crystal, symmetry, theory, E_form [eV atom⁻¹]
W2TiMoSe8, Pmm2, rev-vdW-DF2, -0.66